Relaxed structures from a DFT study of N2 adsorbed on Mo(110) precovered with 1.1 PhMe per nm²

They can include metastable forms and reference structures, such as a clean host or a free molecule. Learned potentials proposed many of the starting structures, and made any amorphous part.

A slab (C14H16Mo100N2), relaxed in rev-vdW-DF2 with the first 50 atoms held:
132
Lattice="13.6343 0 0 -4.5448 12.8545 0 0 0 25" pbc="T T F"
Mo 0 0 6
Mo 2.727 0 6
Mo 5.454 0 6
Mo 8.181 0 6
Mo 10.907 0 6
Mo -0.909 2.571 6
Mo 1.818 2.571 6
Mo 4.545 2.571 6
Mo 7.272 2.571 6
Mo 9.998 2.571 6
Mo -1.818 5.142 6
Mo 0.909 5.142 6
Mo 3.636 5.142 6
Mo 6.363 5.142 6
Mo 9.089 5.142 6
Mo -2.727 7.713 6
Mo 0 7.713 6
Mo 2.727 7.713 6
Mo 5.454 7.713 6
Mo 8.181 7.713 6
Mo -3.636 10.284 6
Mo -0.909 10.284 6
Mo 1.818 10.284 6
Mo 4.545 10.284 6
Mo 7.272 10.284 6
Mo 0.909 1.286 8.226
Mo 3.636 1.286 8.226
Mo 6.363 1.286 8.226
Mo 9.089 1.286 8.226
Mo 11.816 1.286 8.226
Mo 0 3.856 8.226
Mo 2.727 3.856 8.226
Mo 5.454 3.856 8.226
Mo 8.181 3.856 8.226
Mo 10.907 3.856 8.226
Mo -0.909 6.427 8.226
Mo 1.818 6.427 8.226
Mo 4.545 6.427 8.226
Mo 7.272 6.427 8.226
Mo 9.999 6.427 8.226
Mo -1.818 8.998 8.226
Mo 0.909 8.998 8.226
Mo 3.636 8.998 8.226
Mo 6.363 8.998 8.226
Mo 9.089 8.998 8.226
Mo -2.727 11.569 8.226
Mo 0 11.569 8.226
Mo 2.727 11.569 8.226
Mo 5.454 11.569 8.226
Mo 8.181 11.569 8.226
Mo 8.194 -0.001 10.436
Mo 7.259 2.548 10.429
Mo 1.825 2.568 10.443
Mo 3.645 5.148 10.436
Mo -2.71 7.735 10.433
Mo 0.005 7.698 10.44
Mo 1.822 10.274 10.441
Mo -4.543 12.846 10.44
Mo 2.709 0.004 10.451
Mo -0.895 2.564 10.466
Mo 4.534 2.589 10.457
Mo 9.994 2.574 10.48
Mo 0.927 5.131 10.472
Mo 6.374 5.128 10.484
Mo 9.088 5.14 10.467
Mo 11.804 5.152 10.473
Mo 2.713 7.713 10.455
Mo 5.438 7.721 10.465
Mo 8.188 7.701 10.479
Mo -3.631 10.285 10.46
Mo -0.896 10.279 10.46
Mo 4.536 10.296 10.459
Mo 7.275 10.278 10.452
Mo 6.374 12.848 10.459
Mo 0.9 12.853 10.474
Mo 9.112 1.246 12.574
Mo 6.405 1.313 12.551
Mo 11.822 1.259 12.591
Mo 5.434 3.843 12.591
Mo 8.158 3.814 12.617
Mo -0.042 3.882 12.609
Mo -0.876 6.436 12.581
Mo 1.84 6.423 12.584
Mo 4.538 6.414 12.573
Mo 10.027 6.472 12.616
Mo -1.832 8.978 12.57
Mo 6.392 9 12.592
Mo 9.086 9.027 12.596
Mo 5.472 11.545 12.593
Mo -2.713 11.55 12.582
Mo -0.014 11.592 12.584
Mo 8.183 11.572 12.587
Mo 0.924 1.282 12.685
Mo 3.672 1.257 12.744
Mo 2.712 3.84 12.707
Mo 10.95 3.808 12.685
Mo 7.227 6.455 12.686
Mo 0.929 8.998 12.675
Mo 3.671 8.966 12.741
Mo 2.734 11.561 12.688
N 9.637 4.766 13.973
N 8.559 5.514 13.965
C 1.131 3.026 14.591
C 1.214 10.899 14.598
C 3.575 2.816 14.836
C 3.651 10.625 14.83
C 2.124 0.782 14.888
C 3.452 1.368 14.93
C 0.956 1.601 14.876
H 0.241 3.648 14.854
C 2.418 3.683 14.879
C 2.161 8.631 14.916
C 3.498 9.182 14.934
C 1.009 9.47 14.863
H 0.341 11.536 14.864
C 2.518 11.517 14.876
H 4.523 3.24 15.193
H 4.618 11.034 15.156
H -2.519 12.597 15.22
H 6.441 0.705 15.298
H 0.027 1.238 15.32
H 2.04 7.607 15.276
H 0.078 9.135 15.325
H 4.245 0.814 15.436
H 4.3 8.602 15.395
H 1.589 5.556 15.546
H 8.16 0.378 15.606
H 3.372 5.455 15.684
C 2.606 12.796 15.67
C 2.433 4.888 15.785
H 2.376 12.613 16.737
H 2.327 4.581 16.843

A slab (C14H16Mo100N2), relaxed in rev-vdW-DF2 with the first 50 atoms held:
132
Lattice="13.6343 0 0 -4.5448 12.8545 0 0 0 25" pbc="T T F"
Mo 0 0 6
Mo 2.727 0 6
Mo 5.454 0 6
Mo 8.181 0 6
Mo 10.907 0 6
Mo -0.909 2.571 6
Mo 1.818 2.571 6
Mo 4.545 2.571 6
Mo 7.272 2.571 6
Mo 9.998 2.571 6
Mo -1.818 5.142 6
Mo 0.909 5.142 6
Mo 3.636 5.142 6
Mo 6.363 5.142 6
Mo 9.089 5.142 6
Mo -2.727 7.713 6
Mo 0 7.713 6
Mo 2.727 7.713 6
Mo 5.454 7.713 6
Mo 8.181 7.713 6
Mo -3.636 10.284 6
Mo -0.909 10.284 6
Mo 1.818 10.284 6
Mo 4.545 10.284 6
Mo 7.272 10.284 6
Mo 0.909 1.286 8.226
Mo 3.636 1.286 8.226
Mo 6.363 1.286 8.226
Mo 9.089 1.286 8.226
Mo 11.816 1.286 8.226
Mo 0 3.856 8.226
Mo 2.727 3.856 8.226
Mo 5.454 3.856 8.226
Mo 8.181 3.856 8.226
Mo 10.907 3.856 8.226
Mo -0.909 6.427 8.226
Mo 1.818 6.427 8.226
Mo 4.545 6.427 8.226
Mo 7.272 6.427 8.226
Mo 9.999 6.427 8.226
Mo -1.818 8.998 8.226
Mo 0.909 8.998 8.226
Mo 3.636 8.998 8.226
Mo 6.363 8.998 8.226
Mo 9.089 8.998 8.226
Mo -2.727 11.569 8.226
Mo 0 11.569 8.226
Mo 2.727 11.569 8.226
Mo 5.454 11.569 8.226
Mo 8.181 11.569 8.226
Mo 4.554 2.559 10.433
Mo 3.634 5.11 10.433
Mo -2.723 7.704 10.438
Mo 7.281 10.302 10.421
Mo -1.822 12.841 10.45
Mo 0.004 0.009 10.454
Mo 8.16 0.009 10.466
Mo -0.9 2.572 10.452
Mo 1.829 2.563 10.459
Mo 7.275 2.586 10.453
Mo 10.013 2.568 10.464
Mo 9.091 5.125 10.452
Mo 11.801 5.146 10.455
Mo 0.885 5.16 10.455
Mo 6.364 5.15 10.47
Mo -0.005 7.733 10.452
Mo 2.737 7.702 10.473
Mo 5.454 7.705 10.465
Mo 8.182 7.712 10.493
Mo -3.621 10.28 10.465
Mo -0.892 10.287 10.456
Mo 1.825 10.275 10.462
Mo 4.556 10.273 10.477
Mo 0.893 12.85 10.453
Mo 6.36 12.851 10.451
Mo 0.901 1.288 12.597
Mo 9.132 1.276 12.586
Mo 11.829 1.266 12.607
Mo 0.016 3.813 12.584
Mo 8.212 3.819 12.59
Mo 10.939 3.842 12.59
Mo 2.705 3.898 12.583
Mo 1.818 6.402 12.579
Mo 4.501 6.404 12.611
Mo 7.299 6.372 12.634
Mo 0.915 8.972 12.609
Mo 6.41 9.059 12.633
Mo 9.089 9.052 12.596
Mo -2.741 11.6 12.569
Mo 0.019 11.555 12.575
Mo 2.749 11.56 12.597
Mo 5.464 11.6 12.598
Mo 8.17 11.558 12.585
Mo 3.649 1.29 12.669
Mo 5.468 3.792 12.658
Mo 10.027 6.426 12.686
Mo -1.81 8.991 12.684
Mo 3.593 9.041 12.682
Mo 6.391 1.243 12.757
Mo -0.878 6.409 12.753
N 4.932 8.071 13.938
N 6.033 7.335 13.962
C 3.896 3.08 14.617
C 10.269 8.24 14.631
C 4.888 0.818 14.821
C 3.715 1.651 14.85
C 6.349 2.826 14.828
C -0.905 7.999 14.801
C 6.243 1.368 14.933
H 3.021 3.719 14.873
C 5.2 3.686 14.852
C 11.276 5.983 14.852
C -1.004 6.537 14.926
C 10.102 6.809 14.869
C -2.063 8.852 14.865
H 9.395 8.872 14.902
H 0.05 8.431 15.139
H 7.304 3.254 15.164
H 11.169 4.949 15.206
H 0.231 12.635 15.166
H 2.804 1.288 15.329
H 5.277 4.686 15.284
H 9.189 6.44 15.341
H -1.994 9.832 15.341
H 8.271 0.99 15.606
H -0.007 4.739 15.618
H 1.034 6.181 15.579
H 2.685 12.407 15.598
C 7.245 0.637 15.798
C 0.011 5.827 15.794
H 7.019 0.794 16.87
H -0.197 6.009 16.866

A slab (C14H16Mo100N2), relaxed in rev-vdW-DF2 with the first 50 atoms held:
132
Lattice="13.6343 0 0 -4.5448 12.8545 0 0 0 25" pbc="T T F"
Mo 0 0 6
Mo 2.727 0 6
Mo 5.454 0 6
Mo 8.181 0 6
Mo 10.907 0 6
Mo -0.909 2.571 6
Mo 1.818 2.571 6
Mo 4.545 2.571 6
Mo 7.272 2.571 6
Mo 9.998 2.571 6
Mo -1.818 5.142 6
Mo 0.909 5.142 6
Mo 3.636 5.142 6
Mo 6.363 5.142 6
Mo 9.089 5.142 6
Mo -2.727 7.713 6
Mo 0 7.713 6
Mo 2.727 7.713 6
Mo 5.454 7.713 6
Mo 8.181 7.713 6
Mo -3.636 10.284 6
Mo -0.909 10.284 6
Mo 1.818 10.284 6
Mo 4.545 10.284 6
Mo 7.272 10.284 6
Mo 0.909 1.286 8.226
Mo 3.636 1.286 8.226
Mo 6.363 1.286 8.226
Mo 9.089 1.286 8.226
Mo 11.816 1.286 8.226
Mo 0 3.856 8.226
Mo 2.727 3.856 8.226
Mo 5.454 3.856 8.226
Mo 8.181 3.856 8.226
Mo 10.907 3.856 8.226
Mo -0.909 6.427 8.226
Mo 1.818 6.427 8.226
Mo 4.545 6.427 8.226
Mo 7.272 6.427 8.226
Mo 9.999 6.427 8.226
Mo -1.818 8.998 8.226
Mo 0.909 8.998 8.226
Mo 3.636 8.998 8.226
Mo 6.363 8.998 8.226
Mo 9.089 8.998 8.226
Mo -2.727 11.569 8.226
Mo 0 11.569 8.226
Mo 2.727 11.569 8.226
Mo 5.454 11.569 8.226
Mo 8.181 11.569 8.226
Mo 10.913 0.001 10.446
Mo 1.822 2.565 10.442
Mo 7.257 2.55 10.419
Mo 3.647 5.15 10.445
Mo -2.716 7.732 10.427
Mo -0.904 10.292 10.443
Mo 4.544 10.283 10.442
Mo 9.093 12.842 10.45
Mo 2.718 0.004 10.456
Mo 5.444 0.002 10.461
Mo -0.9 2.56 10.466
Mo 4.535 2.585 10.459
Mo 9.987 2.576 10.482
Mo 0.919 5.133 10.464
Mo 6.375 5.124 10.477
Mo 9.085 5.144 10.461
Mo 11.799 5.149 10.472
Mo -0.001 7.714 10.458
Mo 2.723 7.712 10.452
Mo 5.439 7.714 10.463
Mo 8.181 7.71 10.478
Mo -3.626 10.281 10.457
Mo 1.831 10.277 10.458
Mo 7.261 10.292 10.464
Mo 3.655 12.843 10.458
Mo 6.405 1.305 12.549
Mo 9.101 1.288 12.566
Mo 11.824 1.269 12.58
Mo 5.433 3.834 12.592
Mo 8.151 3.812 12.622
Mo -0.037 3.896 12.612
Mo -0.88 6.432 12.59
Mo 1.812 6.435 12.582
Mo 4.534 6.391 12.557
Mo 10.032 6.468 12.621
Mo -1.832 8.975 12.59
Mo 0.862 8.998 12.562
Mo 9.107 9.032 12.584
Mo 0.005 11.544 12.577
Mo -2.697 11.552 12.584
Mo 8.222 11.579 12.557
Mo 0.934 1.284 12.68
Mo 2.713 3.842 12.689
Mo 10.954 3.817 12.68
Mo 7.228 6.444 12.665
Mo 3.619 8.984 12.712
Mo 6.378 8.996 12.653
Mo 2.721 11.578 12.654
Mo 5.461 11.567 12.735
Mo 3.667 1.256 12.751
N 9.634 4.769 13.961
N 8.55 5.516 13.967
C 1.164 3.103 14.59
C 3.604 2.878 14.834
C 5.118 8.961 14.784
C 5.967 10.146 14.779
C 3.109 10.402 14.787
C 3.961 11.587 14.771
C 2.148 0.851 14.91
C 3.474 1.432 14.938
C 0.982 1.675 14.871
H 0.278 3.731 14.854
C 2.455 3.752 14.869
C 3.691 9.093 14.931
C 5.399 11.471 14.947
H 5.561 8.022 15.129
H 6.992 10.025 15.145
H 2.08 10.52 15.14
H 3.521 12.521 15.136
H 4.561 3.301 15.172
H 0.056 1.328 15.332
H -2.499 12.671 15.254
H 4.285 0.864 15.398
H 1.717 5.732 15.36
H 3.123 8.304 15.424
H 10.324 0.647 15.601
H 3.477 5.512 15.599
H 7.209 12.44 15.618
C 2.496 5.018 15.689
C 6.123 12.475 15.808
H 2.316 4.799 16.759
H 5.956 12.261 16.88

A slab (C14H16Mo100N2), relaxed in rev-vdW-DF2 with the first 50 atoms held:
132
Lattice="13.6343 0 0 -4.5448 12.8545 0 0 0 25" pbc="T T F"
Mo 0 0 6
Mo 2.727 0 6
Mo 5.454 0 6
Mo 8.181 0 6
Mo 10.907 0 6
Mo -0.909 2.571 6
Mo 1.818 2.571 6
Mo 4.545 2.571 6
Mo 7.272 2.571 6
Mo 9.998 2.571 6
Mo -1.818 5.142 6
Mo 0.909 5.142 6
Mo 3.636 5.142 6
Mo 6.363 5.142 6
Mo 9.089 5.142 6
Mo -2.727 7.713 6
Mo 0 7.713 6
Mo 2.727 7.713 6
Mo 5.454 7.713 6
Mo 8.181 7.713 6
Mo -3.636 10.284 6
Mo -0.909 10.284 6
Mo 1.818 10.284 6
Mo 4.545 10.284 6
Mo 7.272 10.284 6
Mo 0.909 1.286 8.226
Mo 3.636 1.286 8.226
Mo 6.363 1.286 8.226
Mo 9.089 1.286 8.226
Mo 11.816 1.286 8.226
Mo 0 3.856 8.226
Mo 2.727 3.856 8.226
Mo 5.454 3.856 8.226
Mo 8.181 3.856 8.226
Mo 10.907 3.856 8.226
Mo -0.909 6.427 8.226
Mo 1.818 6.427 8.226
Mo 4.545 6.427 8.226
Mo 7.272 6.427 8.226
Mo 9.999 6.427 8.226
Mo -1.818 8.998 8.226
Mo 0.909 8.998 8.226
Mo 3.636 8.998 8.226
Mo 6.363 8.998 8.226
Mo 9.089 8.998 8.226
Mo -2.727 11.569 8.226
Mo 0 11.569 8.226
Mo 2.727 11.569 8.226
Mo 5.454 11.569 8.226
Mo 8.181 11.569 8.226
Mo 10.892 0.018 10.449
Mo 4.53 2.554 10.422
Mo 10.005 2.57 10.444
Mo 0.913 5.148 10.447
Mo 8.199 7.724 10.409
Mo -3.63 10.28 10.434
Mo 1.82 10.271 10.443
Mo -1.812 12.852 10.439
Mo 3.643 12.852 10.441
Mo 1.81 2.57 10.46
Mo 7.272 2.567 10.497
Mo 12.724 2.557 10.457
Mo -1.805 5.126 10.455
Mo 3.645 5.136 10.486
Mo 6.368 5.143 10.464
Mo 9.093 5.147 10.489
Mo -0.011 7.725 10.467
Mo 2.736 7.714 10.454
Mo 5.469 7.709 10.48
Mo 10.899 7.709 10.457
Mo -0.913 10.301 10.459
Mo 4.526 10.286 10.451
Mo 7.26 10.289 10.47
Mo -4.537 12.843 10.461
Mo 0.921 12.838 10.475
Mo 0.92 1.299 12.584
Mo 3.633 1.295 12.564
Mo 6.313 1.28 12.598
Mo 11.836 1.283 12.587
Mo 5.415 3.788 12.63
Mo 10.938 3.845 12.597
Mo -0.003 3.853 12.612
Mo 2.685 3.855 12.594
Mo 8.254 3.858 12.649
Mo -0.861 6.393 12.597
Mo 1.812 6.417 12.612
Mo 10.076 6.421 12.581
Mo 7.302 6.488 12.604
Mo 0.937 8.977 12.571
Mo 3.643 9.004 12.608
Mo 6.368 9.008 12.566
Mo -0.001 11.545 12.578
Mo 8.176 11.601 12.577
Mo 9.083 1.255 12.72
Mo 4.486 6.454 12.678
Mo -1.788 8.978 12.742
Mo 9.105 8.969 12.662
Mo -2.735 11.547 12.689
Mo 5.489 11.543 12.745
Mo 2.738 11.56 12.688
N 5.845 5.54 13.927
N 6.891 4.737 13.951
C 7.507 0.455 14.607
C 9.346 10.786 14.613
C 10.348 8.525 14.819
C 9.17 9.351 14.84
C -1.835 10.541 14.813
C 9.947 0.22 14.852
H 6.624 1.08 14.881
C 8.801 1.096 14.903
C -1.933 9.08 14.92
C 3.944 11.047 14.859
C -2.991 11.396 14.87
H 8.473 11.422 14.874
C 5.279 11.624 14.922
C 2.78 11.88 14.873
H 10.898 0.64 15.206
H 10.239 7.489 15.171
H 3.84 10.008 15.197
H -0.882 10.972 15.153
H 8.268 8.983 15.333
H 1.862 11.523 15.342
H -2.921 12.378 15.34
H 6.065 11.056 15.426
H 8.04 3.015 15.579
H -0.939 7.271 15.593
H 0.1 8.709 15.581
H 9.807 2.836 15.71
C 8.848 2.304 15.808
C -0.925 8.357 15.784
H 8.738 1.989 16.864
H -1.142 8.521 16.857
